When WMoGe in No. 119 is calculated with r2SCAN, the c-axis resistivity scaling figure of merit (ρ_0λ) is 8.830 10⁻¹⁶ Ω m².

We ran PBE0 on B2NP in No. 156 (under biaxial strain of +1.5% in the (0001) plane, other dimensions fixed) and found that its computed direct band gap is 2.618 eV.

When zincblende BeSe in No. 216 (+2.4% uniaxial strain parallel to [110]) is calculated with MACE-MPA-0 (machine-learned potential), the elastic strain energy is 3.783 meV atom⁻¹ and the uniaxial stress (tension positive) is 2.802 GPa.

When B11 ZrAg in No. 129 (+1.2% uniaxial strain parallel to [110]) is calculated with PET-MAD-S 1.6 (machine-learned potential), the elastic strain energy is 1.101 meV atom⁻¹ and the uniaxial stress (tension positive) is 1.540 GPa.

Measurements on CaF2 (Fm-3m) find a density of 3.18 g/cm³ (natural) and a = 5.46 Å (cubic). When cubic CaF2 is calculated with PBEsol, the density ρ is 3.248 g/cm³, the cell parameter a is 5.425 Å and the average of the 8 shortest interatomic distances from the Ca site is 2.349 Å.

Experiment gives SrAl4 (I4/mmm) a density of 2.948 g/cm³ (X-ray density) and a = 4.459 Å (BaAl4 type). We ran PBEsol on SrAl4 in No. 139 and found that its density ρ is 2.990 g/cm³, its average nearest-neighbour interatomic distance is 2.777 Å, its cell parameter a is 4.403 Å, its unit cell dimension c is 11.20 Å and its first-shell ⟨d⟩ at the Al site is 2.659 Å.

When GaAl2N3 in P3m1 is calculated with PBEsol, the arithmetic mean of the Voigt and Reuss shear moduli is 114.3 GPa, the Young's modulus (Voigt–Reuss–Hill average) is 287.5 GPa, the elastic stiffness coefficient c11 is 389.4 GPa, the elastic stiffness coefficient c12 is 120.0 GPa and the elastic stiffness coefficient c13 is 84.11 GPa.

When GeSSe in No. 156 (-1% uniaxial strain parallel to [0001]) is calculated with PBEsol+D3, the elastic strain energy is 0.381 meV atom⁻¹ and the uniaxial stress (tension positive) is -0.345 GPa.